First-principles data

| compound | symmetry | system | method | remark | result |
|---|---|---|---|---|---|
| Rh | Fm3̄m | decohesion at a (111) layer of niobium atoms substituting for rhodium, 4.0 Nb atoms/nm² (1 per 4 primitive surface cells), charge-neutral supercell, cleaved between atomic layers 2.19 Å apart | r2SCAN | this method missed its lab check; r2SCAN probably overstates the clean faces' magnetism | relaxed ΔW_sep per Nb atom (bulk-to-surface E_seg, negative if embrittling) 0.35 eV; relative change in relaxed work of separation with respect to the pure crystal 4.9 % |
| MoSi₂ | I4/mmm | decohesion at a (001) layer of niobium atoms substituting for molybdenum, C11b, Nb areal density 2.44 atoms/nm², i.e. 1 per 4 primitive cells of the cleavage plane, no net charge, cleavage between layers separated by 1.33 Å, symmetric Si termination | r2SCAN+rVV10 on r2SCAN geometries | not checked against measurements | relaxed ΔW_sep per Nb atom (bulk-to-surface E_seg, negative if embrittling) -0.43 eV; relative change in relaxed work of separation with respect to the pure crystal -3.1 %; energy per unit cross-sectional area to cleave into two relaxed surfaces 5.31 J/m² |